DFT results

* hydroxylated anatase TiO2(001), with 4.7 terminal OH per nm², recoil ejection of OH from the surface, 5.724 eV of recoil energy imparted along the outward normal to the entire OH moiety, attached via 1 O–Ti bond with its O lying 0.75 Å beneath the topmost atom, 1.28 nm² simulation cell, 0 K, single run: r²SCAN molecular dynamics strongest force attracting the OH species back towards the surface 3.45 eV/Å, upward displacement of the OH at maximum restoring force 0.62 angstrom, angle between the OH velocity and the surface normal at the moment of escape 10 °, in-plane translational energy of OH on leaving the surface 0.01 eV, internal kinetic energy of OH at the moment of escape 0.07 eV, slab kinetic energy as OH clears the surface 0.43 eV